Pb2S3SeSn2 (space group I4/mmm)
functional: PET-OMAD-S (machine-learned potential)
remark: doubtful: the cell and its end members may not have kept one structure
energy of mixing ΔE_mix (reference states: SnPbSe2 and SnPbS2, both in space group P4/mmm): 2.727 meV/atom

Pb2SSe3Sn2 (space group I4/mmm)
functional: PET-OMAD-S (machine-learned potential)
remark: doubtful: the cell and its end members may not have kept one structure
energy of mixing ΔE_mix (reference states: SnPbSe2 and SnPbS2, both in space group P4/mmm): 3.126 meV/atom